Computed values

CaCu2PbSe4 (space group I-4)
functional: PBE+D3
volume: 26.9 Å³ per atom

HgZn4S5 (space group R3m), +1% uniaxial strain along [1-100], other dimensions held
functional: Stillinger-Weber (force field)
energy relative to the unstrained cell: 0.747 meV/atom
uniaxial stress, positive in tension: 1.176 GPa

Cs2LiSbI6 (space group Fm-3m)
functional: DFT (PBEsol)
hole mass (harmonic mean over directions): 0.876 m_e

Ba2PbTiO6 (space group Fm-3m)
functional: SevenNet-l3i5+D3(BJ) (machine-learned potential)
energy of formation: -2.49 eV per atom